## AuAg2In (P4/mmm), Hg substituting for In, 1 in 8
DFT (PBEsol) results
energy of substitution: 0.29 eV